First-principles data

* low-density a-InGaZnO₄ (ρ = 5.24 g/cm³), O atom (neighbours Ga at 1.82 Å (which has 4 O), In at 2.08 Å (4 O), In at 2.18 Å (6 O); 2.75 Å from the defect) at an O vacancy (charge +1; the missing O was bonded to 1 In, 1 Ga and 1 Zn; nearest metals In at 1.8 Å, Zn at 2.1 Å, Ga at 2.8 Å, In at 3.0 Å and Ga at 3.3 Å): LAK on r2SCAN geometries (remark: not checked against measurements; a learned potential made the glass; this form is never the stable one in HSE06) Fermi contact coupling A_iso of ¹⁷O -50.6 MHz, principal ¹⁷O hyperfine coupling constant of smallest magnitude -39.1 MHz, ¹⁷O hyperfine principal value (intermediate in magnitude) -39.3 MHz, largest-magnitude principal value of the ¹⁷O hyperfine tensor -73.4 MHz